amorphous SiO2 with an OH coverage of 4.1 nm⁻², etch step (*O)2SiF(OH) + HF(g) → (*O)SiF2(OH) + *OH (HF breaking the Si-O back bond), bonded neighbors of one Si in the initial state: F (1.59 Å), O (1.59 Å), O (1.61 Å), O (1.63 Å), lateral cell area 1.45 nm²; transition-state theory on RPBE//r²SCAN+rVV10 (remark: r2SCAN+rVV10 missed its lab check on barriers; a higher saddle may lie on the way; one patch of a glass that a learned potential made; one site of one small amorphous model; the reference surface relaxed to a lower form; the surface is metastable, as it has a lower form); log10 of the rate of crossing the barrier in s⁻¹ (from the gas at 1 Torr, per free site, 250 °C) -6.2; log10 of the rate of crossing the barrier in s⁻¹ (from the gas at 1 Torr, per free site, 600 °C) -2.7; log10 of the rate constant of crossing the barrier in s⁻¹ (from the adsorbed state, 25 °C) -6.9; log10 of the rate constant of crossing the barrier in s⁻¹ (from the adsorbed state, 250 °C) 1.3
CH3-terminated Si(111) (one CH3 per top-layer Si), etch step (*Si)3Si(CH3) + HF(g) → (*Si)2SiF(CH3) + *SiH (HF breaking the Si-Si back bond), simulation box with 1.15 nm² in-plane area; transition-state theory on HSE06-D3(BJ)//r²SCAN+rVV10 (remark: r2SCAN+rVV10 missed its lab check on barriers; a lower path may exist); log10 of the rate of crossing the barrier in s⁻¹ (from the gas at 1 Torr, per free site, 25 °C) -37.6; log10 of the rate of crossing the barrier in s⁻¹ (from the gas at 1 Torr, per free site, 250 °C) -20.3; log10 of the rate of crossing the barrier in s⁻¹ (from the gas at 1 Torr, per free site, 600 °C) -11.0; log10 of the rate constant of crossing the barrier in s⁻¹ (from the adsorbed state, 25 °C) -30.7
H-covered Si(001)-2×1, reaction Si3H8(g) + H* → Si2H5* + SiH4(g) (exchange with a surface group; the molecule's Si atom gives one of its own H atoms to the leaving group, and takes the surface's) at a surface Ge atom next to Si, 2.36 nm² cell; transition-state theory on ωB97M-V//r²SCAN+rVV10 with a CCSD(T) cluster correction (remark: not checked against measurements); log10 of the rate of crossing the barrier in s⁻¹ (from the gas at 1 Torr, per free site, 400 °C) -9.2; log10 of the rate of crossing the barrier in s⁻¹ (from the gas at 1 Torr, per free site, 600 °C) -6.7; log10 of the rate of crossing the barrier in s⁻¹ (from the gas at 1 Torr, per free site, 800 °C) -5.1; log10 of the rate of crossing the barrier in s⁻¹ (from the gas at 1 Torr, per free site, 1000 °C) -4.0; log10 of the rate constant of crossing the barrier in s⁻¹ (from the adsorbed state, 400 °C) -1.4; log10 of the rate constant of crossing the barrier in s⁻¹ (from the adsorbed state, 600 °C) 1.9